First-principles data

Formula; System; Method; Remark; Result
non-crystalline In-Ga oxide of metal composition In:Ga = 2:1; "H atom (neighbours Ga at 1.69 Å (which has 4 O), In at 2.19 Å (5 O); nearest O at 2.38 and 2.42 Å) at interstitial H (charge -1; as H on metal; nearest metals Ga at 1.7 Å, In at 2.2 Å, In at 2.8 Å, Ga at 2.9 Å and Ga at 3.1 Å)"; LAK on r²SCAN geometries; "such values missed their lab check, which had only other elements; a learned potential made the glass; the structure isn't a minimum in HSE06; usually not the lowest form at this charge"; "²H NMR quadrupolar coupling parameter C_Q 0.062 MHz; η (EFG) 0.16"
gas-phase reaction Ru(cyclo[CHCHCHCHN])(EtCp) + Si(NH2)4 → Ru(cyclo[CHCHCHCHN])(NH2) + Si(NH2)3(cyclo[C(CH2CH3)CHCHCHCH]); "second reactant: a molecular model of an amino group; surface modeled: silicon nitride"; ωB97X-D3(BJ); -; "S(TS) − ΣS(isolated starting reactants) at 298 K and 1 bar for step 2 of 2 on the singlet path -203.0 J/(mol K); ZPE correction to the TS enthalpy relative to the isolated reactants (singlet surface, step 2 of 2) 6.5 kJ mol⁻¹"
bare Ag(111); ordered monolayer of the carboxylic acid C3H6O2 (R-COOH → RCOO* + ½ H2, R = ethyl), 5.56 molecules per nm², 2 per cell; optB88-vdW on rev-vdW-DF2 geometries; "not checked against measurements; noisy by about 0.05 eV"; WF of the uncoated surface 4.79 eV
Ta(CH3O)4(NH3)* dissociation into Ta(CH3O)4* + NH3* on the nitrogen-terminated (10-11) surface of ε-TaN; -; harmonic transition-state theory on RPBE//rev-vdW-DF2; -; "log10(kf/s⁻¹) at 200 °C 9.3; log10(kf/s⁻¹) at 300 °C 10.2; log10(kf/s⁻¹) at 400 °C 10.8; log10 of the backward rate constant in site⁻¹ s⁻¹ at 300 °C and unit coverages -1.0"